When interstitial O in non-crystalline Ga-Zn oxide of metal ratio Ga:Zn = 1:1 (at a site where it rests at charge 0 as a peroxide ion, with O bonded to Zn at 2.10 Å, Ga at 2.25 Å, Ga at 2.27 Å, Zn at 2.34 Å, and O bonded to Zn at 1.98 Å, Zn at 2.06 Å, Zn at 2.06 Å) is calculated with HISS (remark: a learned potential made the glass; not checked against measurements, and a related check on crystals missed; one site in one model), the charge-state transition level (−2/0) under the CBM is 2.01 eV and the charge-state transition level (−2/0) referenced to the VBM is 1.90 eV.
When O-site N in amorphous Ga-Zn mixed oxide ([Ga]:[Zn] = 1:5) (fourfold O site in the pristine host, with Ga at 1.82 Å and Zn at 1.96, 2.02 and 2.38 Å) is calculated with DD-PBE0 (remark: a learned potential made the glass; not checked against measurements, and a related check on crystals missed; one site in one model), the charge-state transition level (−1/+1) under the CBM is 1.63 eV and the charge-state transition level (−1/+1) referenced to the VBM is 1.91 eV.
We ran HSE06 on interstitial O in amorphous InGaZnO4 of low density (4.75 g/cm³) (at a site where it rests at charge 0 as a peroxide ion, with O bonded to Ga at 1.90 Å, Ga at 1.95 Å, and O bonded to Zn at 2.07 Å, In at 2.33 Å) (remark: a learned potential made the glass; not checked against measurements, and a related check on crystals missed; a single hole may be bound too weakly; one site in one model) and found that its charge-state transition level (−1/0) under the CBM is 0.89 eV, its charge-state transition level (−2/−1) under the CBM is 1.24 eV, its acceptor ionization energy (−1/0) is 1.83 eV and its charge-state transition level (−2/−1) referenced to the VBM is 1.47 eV.
When molecular O2 trapped interstitially in an amorphous In/Ga/Zn oxide, In:Ga:Zn = 1:2:1 (at the edge of a void, where it stays an S = 1 O2 molecule at net charge 0, one O with no metal neighbor and the other attached to Zn at 2.32 Å) is calculated with HISS (remark: a learned potential made the glass; not checked against measurements, and a related check on crystals missed; one site in one model), the charge-state transition level (−2/0) under the CBM is 1.18 eV, the charge-state transition level (−1/0) under the CBM is 1.51 eV and the charge-state transition level (−2/−1) under the CBM is 0.85 eV.
We ran HISS on F on O's site in amorphous In-Ga-Zn oxide (In:Ga:Zn = 1:4:1) (at an O site originally bonded to Ga at 1.83 Å, Ga at 1.92 Å, Ga at 2.15 Å) (remark: a learned potential made the glass; not checked against measurements; one site in one model) and found that its charge-state transition level (−1/+1) under the CBM is -0.09 eV.
We ran DD-PBE0 on interstitial H in a non-crystalline In-Ga-Zn mixed oxide (In:Ga:Zn = 10:1:1 by moles of metal) (model 6 (177 atoms/cell)) (remark: a learned potential made the glass; not checked against measurements) and found that its +1/-1 charge-state transition level measured downward from the CBM (each charge at its preferred site, non-hydride configurations excluded at -1) is -0.85 eV and its +1/-1 transition level depth below the conduction band edge, from the global-minimum site of each charge state is -0.85 eV.
When N on O's site in amorphous In-Ga-Zn oxide (In:Ga:Zn = 3:1:2) (at an O site originally bonded to In at 2.10 Å, In at 2.18 Å, In at 2.21 Å, In at 2.27 Å) is calculated with HISS (remark: a learned potential made the glass; not checked against measurements, and a related check on crystals missed; a single hole may be bound too weakly; one site in one model; includes a lasting rearrangement of the glass), the donor ionization energy (0/+1) is 1.11 eV and the charge-state transition level (0/+1) referenced to the VBM is 2.07 eV.
When an interstitial O2 molecule in a-InGaO with In:Ga = 2:1 (cavity-adjacent position occupied in the 0 charge state by spin-triplet O2, both O atoms uncoordinated by metal) is calculated with HSE06 (remark: a learned potential made the glass; not checked against measurements, and a related check on crystals missed; one site in one model), the charge-state transition level (−2/0) under the CBM is 0.05 eV, the charge-state transition level (−1/0) under the CBM is 0.42 eV and the charge-state transition level (−2/−1) under the CBM is -0.32 eV.
We ran HISS on N_O in amorphous In-Ga-Zn-O (In:Ga:Zn = 2:1:1) (in place of an O atom that was bonded to four In atoms at 2.10, 2.17, 2.19 and 2.38 Å) (remark: a learned potential made the glass; not checked against measurements, and a related check on crystals missed; a single hole may be bound too weakly; one site in one model; includes a lasting rearrangement of the glass) and found that its donor ionization energy (0/+1) is 1.47 eV and its charge-state transition level (0/+1) referenced to the VBM is 1.91 eV.
When N on O's site in amorphous In2O3 (at an O site originally bonded to In at 2.02 Å, In at 2.10 Å, In at 2.16 Å) is calculated with DD-PBE0 (remark: a learned potential made the glass; not checked against measurements, and a related check on crystals missed; a single hole may be bound too weakly; one site in one model), the donor ionization energy (0/+1) is 0.76 eV, the charge-state transition level (−1/0) under the CBM is 0.16 eV, the charge-state transition level (0/+1) referenced to the VBM is 1.99 eV and the acceptor ionization energy (−1/0) is 2.60 eV.
We ran HSE06 on O-site N in amorphous In-Zn mixed oxide ([In]:[Zn] = 1:2) (O site originally coordinated by two Zn at 1.95 and 2.03 Å and two In at 2.12 and 2.51 Å) (remark: a learned potential made the glass; not checked against measurements, and a related check on crystals missed; a single hole may be bound too weakly; one site in one model; includes a lasting rearrangement of the glass) and found that its donor ionization energy (0/+1) is 0.56 eV and its charge-state transition level (0/+1) referenced to the VBM is 1.68 eV.
When interstitial H in a non-crystalline In-Ga-Zn mixed oxide (In:Ga:Zn = 3:1:1 by moles of metal) (model 5 (168 atoms/cell)) is calculated with HSE06 (remark: a learned potential made the glass; not checked against measurements; the RPA puts such levels lower in energy), the +1/-1 charge-state transition level measured downward from the CBM (each charge at its preferred site, non-hydride configurations excluded at -1) is -1.00 eV and the +1/-1 transition level depth below the conduction band edge, from the global-minimum site of each charge state is -0.56 eV.
When V_O defect in amorphous In-Zn oxide, In/Zn = 1/1 (model 4 (162 atoms/cell)) is calculated with HSE06 (remark: a learned potential made the glass; not checked against measurements; the RPA puts such levels lower in energy), the +2/0 transition level depth below the conduction band edge, from the global-minimum site of each charge state is -0.33 eV.
When O at an interstitial site in a-Ga2O3 (site optimized at q = 0 to a peroxide unit, with Ga neighbors 1.92 and 2.08 Å from one O and 1.89 and 2.10 Å from the other) is calculated with HISS (remark: a learned potential made the glass; not checked against measurements, and a related check on crystals missed; a single hole may be bound too weakly; one site in one model; includes a lasting rearrangement of the glass), the charge-state transition level (−2/−1) under the CBM is 2.38 eV and the charge-state transition level (−2/−1) referenced to the VBM is 2.35 eV.
We ran HSE06 (relaxed in HSE06) on N on O's site in amorphous In-Ga-Zn oxide (In:Ga:Zn = 1:3:2) (at an O site originally bonded to Ga at 1.79 Å, Zn at 1.94 Å, Zn at 2.10 Å, In at 2.41 Å) (remark: a learned potential made the glass; not checked against measurements, and a related check on crystals missed; one site in one model) and found that its charge-state transition level (−1/0) under the CBM is 1.05 eV and its acceptor ionization energy (−1/0) is 1.80 eV.
We ran DD-PBE0 on an interstitial O2 molecule in a-InZnO with In:Zn = 1:5 (at a site beside a void where it rests at charge 0 as a triplet O2 molecule, with O bonded to In at 2.62 Å, and O bonded to Zn at 2.44 Å) (remark: a learned potential made the glass; not checked against measurements, and a related check on crystals missed; one site in one model; includes a lasting rearrangement of the glass) and found that its charge-state transition level (−2/0) under the CBM is 1.35 eV, its charge-state transition level (−1/0) under the CBM is 1.86 eV and its charge-state transition level (−2/−1) under the CBM is 0.84 eV.
When an interstitial O2 molecule in a-InGaO with In:Ga = 1:5 (cavity-adjacent position occupied in the 0 charge state by spin-triplet O2, both O atoms uncoordinated by metal) is calculated with HSE06 (remark: a learned potential made the glass; not checked against measurements, and a related check on crystals missed; one site in one model), the charge-state transition level (−2/0) under the CBM is 0.73 eV, the charge-state transition level (−1/0) under the CBM is 0.87 eV and the charge-state transition level (−2/−1) under the CBM is 0.58 eV.
When interstitial H in amorphous In-Ga oxide (In:Ga = 1:2) (180-atom sample no. 8) is calculated with DD-PBE0 (remark: a learned potential made the glass; not checked against measurements), the +1/-1 charge-state transition level measured downward from the CBM (each charge at its preferred site, non-hydride configurations excluded at -1) is -0.46 eV and the +1/-1 transition level depth below the conduction band edge, from the global-minimum site of each charge state is -0.08 eV.
When F_O in amorphous In-Ga-Zn-O (In:Ga:Zn = 5:1:3) (where the removed O had bonds to Ga (1.92 Å), Zn (2.14 Å) and In (2.26 and 2.28 Å)) is calculated with r2SCAN (remark: a learned potential made the glass; not checked against measurements; one site in one model; in a larger cell the conduction band may take its electrons), the charge-state transition level (−1/+1) under the CBM is -0.95 eV.
When interstitial O in non-crystalline In-Zn oxide of metal ratio In:Zn = 1:3 (at a site where it rests at charge 0 as a peroxide ion, with O bonded to Zn at 1.94 Å, Zn at 2.09 Å, In at 2.42 Å, and O bonded to Zn at 2.01 Å, In at 2.16 Å, Zn at 2.50 Å) is calculated with DD-PBE0 (remark: a learned potential made the glass; not checked against measurements, and a related check on crystals missed; one site in one model), the charge-state transition level (−2/0) under the CBM is 0.67 eV and the charge-state transition level (−2/0) referenced to the VBM is 2.01 eV.
When O-site Cl in amorphous Ga-Zn mixed oxide ([Ga]:[Zn] = 2:1) (at an O site with original bond lengths of 1.82 and 1.84 Å (Ga–O) and 1.95 Å (Zn–O)) is calculated with HSE06 (remark: a learned potential made the glass; not checked against measurements; one site in one model; includes a lasting rearrangement of the glass), the charge-state transition level (−1/+1) under the CBM is -0.37 eV.
We ran r2SCAN on interstitial O in amorphous In-Ga-Zn oxide (In:Ga:Zn = 2:3:1) (at a site where it rests at charge 0 as a peroxide ion, with O bonded to Ga at 1.97 Å, In at 2.33 Å, In at 2.58 Å, and O bonded to In at 2.29 Å, In at 2.43 Å) (remark: a learned potential made the glass; not checked against measurements, and a related check on crystals missed; a single hole may be bound too weakly; one site in one model) and found that its charge-state transition level (−1/0) under the CBM is 0.90 eV, its charge-state transition level (−2/−1) under the CBM is 1.24 eV, its acceptor ionization energy (−1/0) is 0.80 eV and its charge-state transition level (−2/−1) referenced to the VBM is 0.46 eV.
When N on O's site in amorphous In-Ga-Zn oxide (In:Ga:Zn = 4:1:1) (at an O site originally bonded to Ga at 2.07 Å, In at 2.18 Å, In at 2.19 Å, In at 2.20 Å) is calculated with HSE06 (relaxed in HSE06) (remark: a learned potential made the glass; not checked against measurements, and a related check on crystals missed; the RPA puts such levels lower in energy; one site in one model), the charge-state transition level (−1/+1) under the CBM is 0.50 eV.
We ran HSE06 (relaxed in HSE06) on interstitial O in non-crystalline Ga-Zn oxide of metal ratio Ga:Zn = 5:1 (site optimized at q = 0 to a peroxide unit, with Ga neighbors 2.06 and 2.07 Å from one O and 1.93 and 2.06 Å from the other) (remark: a learned potential made the glass; not checked against measurements, and a related check on crystals missed; one site in one model) and found that its charge-state transition level (−1/0) under the CBM is 1.09 eV, its charge-state transition level (−2/−1) under the CBM is 2.26 eV, its charge-state transition level (−2/0) referenced to the VBM is 1.73 eV, its acceptor ionization energy (−1/0) is 2.31 eV and its charge-state transition level (−2/−1) referenced to the VBM is 1.14 eV.